DFT results

amorphous InGaZnO4, O atom (bonded to 1 In, 1 Ga and 2 Zn; 3.26 Å from the defect) at an O vacancy holding one H (charge -1; as H on metal; the missing O was bonded to 2 Ga and 2 Zn; nearest metals Zn at 2.0 Å, Ga at 2.0 Å, Zn at 2.0 Å, Ga at 2.4 Å and Zn at 3.3 Å) / r²SCAN (remark: not checked against measurements; a learned potential made the glass; metals trap two of the electrons, and in HSE06 such forms are almost never as stable as charge +1; without the cell's charged background, about 0.2 eV higher per unit of positive charge; with the core hole its sign may differ) / O 1s XPS binding energy shift (initial-state approximation) referenced to the mean of all O sites in the defect-free film: 0.07 eV / initial-state O 1s core-level shift (CLS) from the same atom's binding energy in the pristine structure: -0.05 eV